DFT results

| Compound | Case | Functional | Remark | Final-state (screening) part of the O 1s shift (relative to the substrate's own line) [eV] |
|---|---|---|---|---|
| hydroxylated wurtzite ZnO(0001), with 5.6 bridging OH per nm² | surface O atom (bonded to H and 2 Zn; accepting an H bond from O; 0.2 Å above the adsorbate-free surface's top heavy atom) beside reacted acetic acid (split into C2H3O2 (on Zn) and H (on O)), coverage 0.92 per nm² | r²SCAN ΔSCF on r²SCAN+rVV10 geometries | the slab has an unscreened polarization field; other products may be lower | 1.05 |